| formula | symmetry | method | result |
|---|---|---|---|
| Ti2MnPt | P4/mmm | DFT (r2SCAN) | plasma frequency along the a axis 5.2 eV; plasma energy along the c axis 3.6 eV |
| hexagonal pentatitanium trisilicide | - | DFT (r2SCAN) | ω_p 2.6 eV; rms Fermi velocity 0.29 ×10⁶ m/s; logarithmic moment ω_ln of the Eliashberg function 24 meV; root-mean-square phonon energy ħω_2 weighted by electron–phonon coupling 28 meV; electron-phonon coupling constant λ times mean square phonon energy 200 meV²; phonon energy ħω where cumulative λ(ω) reaches λ/2 23 meV |